{"formula": "β-Ga2O3 (C2/m) with Zr on 4.17% of the Ga sites (1.6×10²¹ cm⁻³)", "case": "periodic array of neutral dopants, site beside 6 O, at the undoped r2SCAN lattice, site symmetry m, no spin-orbit coupling", "xc": "r²SCAN", "remark": "not checked against measurements", "Fermi level above the conduction band edge (undoped host with as many electrons in jellium) [eV]": 1.364}
{"formula": "Y-substituted ZnO (P63mc, Zn-site dopant fraction 6.25%, dopant concentration 2.6×10²¹ cm⁻³)", "case": "non-SOC calculation, ordered array of neutral impurities, host at its undoped r2SCAN lattice constants", "xc": "HSE06 on r²SCAN geometries", "remark": "not checked against measurements", "Fermi level above the conduction band edge [eV]": 1.802}
{"formula": "R3m InGaZnO4 with Hf substituted for 6.25% of the In atoms (7.7×10²⁰ cm⁻³)", "case": "crystal with Ga and Zn in separate layers, periodic array of neutral dopants, at the undoped r2SCAN lattice, site symmetry 3m, no spin-orbit coupling", "xc": "r²SCAN", "remark": "not checked against measurements; another form is close in energy, and other methods may prefer it", "Fermi level above the conduction band edge [eV]": 0.977}
{"formula": "F-43m InP with [Sn_In] = 1.2×10²¹ cm⁻³ (6.25% of In sites)", "case": "non-SOC calculation, ordered array of charge-neutral dopants, undoped r2SCAN+rVV10 cell parameters", "xc": "r²SCAN", "remark": "not checked against measurements; the sampled k-points may miss some valleys", "Fermi level above the conduction band edge (undoped host with as many electrons in jellium) [eV]": 1.031}
{"formula": "SiGe:P (F-43m, N_P = 2.2×10²⁰ cm⁻³, 0.926% of Si sites)", "case": "ordered alloy phase, periodic dopants in the neutral charge state, undoped r2SCAN lattice vectors, spin-orbit effects omitted", "xc": "TASK on r²SCAN geometries", "remark": "not checked against measurements", "Fermi level above the conduction band edge (undoped host with as many electrons in rigid bands) [eV]": 0.104, "density of states at the Fermi level (undoped host with as many electrons in rigid bands) [per eV per cm³]": 3.1e+21}
{"formula": "4H-SiC (P63mc) with Sb on 0.781% of the Si sites (3.8×10²⁰ cm⁻³)", "case": "periodic array of neutral dopants, site beside 4 C (hexagonal), at the undoped r2SCAN lattice, site symmetry 3m, no spin-orbit coupling", "xc": "TASK on r²SCAN geometries", "remark": "not checked against measurements; another form is close in energy, and other methods may prefer it", "Fermi level above the conduction band edge (undoped host with as many electrons in rigid bands) [eV]": 0.245, "density of states at the Fermi level (undoped host with as many electrons in rigid bands) [per eV per cm³]": 3e+21}
{"formula": "ZnO (P63mc) with Hf on 2.78% of the Zn sites (1.2×10²¹ cm⁻³)", "case": "periodic array of neutral dopants, at the undoped r2SCAN lattice, no spin-orbit coupling", "xc": "TASK on r²SCAN geometries", "remark": "not checked against measurements", "Fermi level above the conduction band edge (undoped host with as many electrons in jellium) [eV]": 1.641}
{"formula": "Te-substituted 3C-SiC (F-43m, 1.56% of the C sublattice, dopant concentration 7.6×10²⁰ cm⁻³)", "case": "non-SOC calculation, ordered array of neutral impurities, host at its undoped r2SCAN lattice constants", "xc": "LAK on r²SCAN geometries", "remark": "not checked against measurements; the Fermi level is uncertain", "Fermi level above the conduction band edge [eV]": 0.437}